Simulation summary

Na<sub>2</sub>PtS<sub>2</sub> (Immm)
functional: HSE06
computed least direct gap: 2.66 eV

NaMnBi (Cmcm)
functional: HSE06
computed least direct gap: 0.97 eV

LiAl(SO4)2 (C2/m)
functional: r2SCAN
computed least direct gap: 6.95 eV

Cs<sub>2</sub>WS<sub>4</sub> (cesium tetrathiotungstate) (P3m1)
functional: HSE06
computed least direct gap: 2.80 eV